{"compound": "CsAg2F6", "space_group": "#97", "method": "r²SCAN", "average volume per atom [Å^3/atom]": 17.9}
{"compound": "TiRuP", "space_group": "Pnma", "system": "no spin", "method": "r²SCAN", "formation energy per atom [eV atom⁻¹]": -1.11}
{"compound": "TiCl3", "space_group": "#167", "method": "GGA-PBE", "site magnetic moment (max.) [μ_B]": 0.82, "saturation magnetization [T]": 0.12, "absolute value of the spin polarization at EF [%]": 100, "magnetic energy difference ΔE = E_other − EFM (lowest-energy other order) [meV per magnetic atom]": 28}
{"compound": "KCdP", "space_group": "#129", "method": "HSE", "calculated minimum direct band gap [eV]": 1.29}
{"compound": "Ca2MnNi3", "space_group": "#166", "method": "r²SCAN", "total magnetic moment per atom [μB per atom]": 0.71}
{"compound": "Mn2SiN4", "space_group": "#227", "method": "r²SCAN", "site magnetic moment (max.) [μ_B]": 2.49, "saturation magnetization [T]": 0.00, "magnetic energy difference ΔE = E_other − EFM (lowest-energy other order) [meV per magnetic atom]": -86}
{"compound": "NaOH·2H2O", "space_group": "#99", "method": "PET-MAD, harmonic (on a structure that the potential relaxed and DFT didn't)", "minimum optical mode frequency at Γ from a machine-learning force field (MLFF, imaginary modes negative) [cm⁻¹]": 130, "ML-potential frequency of the top Gamma-point phonon excluding the LO shift [cm⁻¹]": 3870, "lowest cell-doubling zone-boundary phonon frequency (MLIP, imaginary modes shown as negative) [cm⁻¹]": -60, "imaginary soft-mode frequency from an ML potential (most negative value, 0 if none) [cm⁻¹]": -60, "maximum phonon frequency (machine-learning potential) [cm⁻¹]": 3881}
{"compound": "Ba3Si4H2", "space_group": "P42/mnm", "method": "r²SCAN", "calculated bandgap energy [eV]": 0.90}
{"compound": "CN", "space_group": "Pnnm", "method": "r²SCAN", "crystallographic density Dx [g/cc]": 3.51, "E_hull (compound itself excluded from the hull) [meV atom⁻¹]": 404, "cohesive energy [eV atom⁻¹]": 5.81}
{"compound": "MgNi2O4", "space_group": "Imma", "method": "r2SCAN+U", "site magnetic moment (max.) [μ_B]": 1.66, "saturation magnetization [T]": 0.00, "magnetic energy difference ΔE = E_other − EFM (lowest-energy other order) [meV per magnetic atom]": -115}
{"compound": "Li2Co2(SO4)3", "space_group": "#1", "method": "r2SCAN+U", "average volume per atom [Å^3/atom]": 13.0}
{"compound": "chalcopyrite MnSnAs2", "method": "r²SCAN", "crystallographic density Dx [g/cc]": 5.09, "E_hull (compound itself excluded from the hull) [meV atom⁻¹]": 28, "cohesive energy [eV atom⁻¹]": 3.29}
{"compound": "CuAlS2", "space_group": "Pnma", "method": "GGA-PBE", "total magnetic moment per atom [μB per atom]": 0.00}
{"compound": "Ti3Fe5Co4Al4", "space_group": "#215", "method": "r²SCAN", "formation energy per atom [eV atom⁻¹]": -0.36}
{"compound": "TaON", "space_group": "Pmn21", "method": "r²SCAN", "total magnetic moment per atom [μB per atom]": 0.00}
{"compound": "FeAsP", "space_group": "#10", "method": "r²SCAN", "total magnetic moment per atom [μB per atom]": 0.00}
{"compound": "CaGa2S4", "space_group": "#82", "method": "r2SCAN+rVV10", "total magnetic moment per atom [μB per atom]": 0.00}
{"compound": "AlOCl", "space_group": "#59", "method": "r2SCAN, of the electrons alone", "refractive index": 1.712, "birefringence": 0.124}
{"compound": "Cs2PdPb5", "space_group": "I4/mcm", "method": "r2SCAN+rVV10", "average volume per atom [Å^3/atom]": 40.5}
{"compound": "PrCo2Ge2", "space_group": "#139", "method": "GGA-PBE", "remark": "4f moments left out", "total magnetic moment per atom [μB per atom]": 0.00}
{"compound": "TlLuS2", "space_group": "#166", "method": "r2SCAN+rVV10", "crystallographic density Dx [g/cc]": 7.49, "cohesive energy [eV atom⁻¹]": 4.96}
{"compound": "UCoB2", "space_group": "Pnma", "method": "r²SCAN", "formation energy per atom [eV atom⁻¹]": -0.32}
{"compound": "CaPbMn2O6", "space_group": "Pmn21", "method": "r2SCAN+U", "calculated bandgap energy [eV]": 0.00}
{"compound": "rhombohedral FeF3", "space_group": "#167", "method": "r2SCAN+U", "minimum optical phonon frequency at q = 0 [cm⁻¹]": 110, "ω_max(Γ) without LO-TO splitting [cm⁻¹]": 634}